When a lone O ad-atom on W(211) is calculated with RPBE (remark: not checked against measurements), the energy change on adsorbing an isolated atom on the surface (negative if bound) is -7.195 eV.
We ran r²SCAN+rVV10 on t-phase (P42/nmc) HfO2 with Al and Gd dopants on 6.25% and 6.25% of the cation sites and compensating vacancies on 3.12% of the O sublattice (σ = 0, single SQS configuration, Hf28Al2Gd2O62) (remark: the tetragonal cell is distorted, and is tetragonal only on average) and found that its mass density is 9.942 g/cc and its effective frequency of the polar lattice vibrations is 265 cm-1.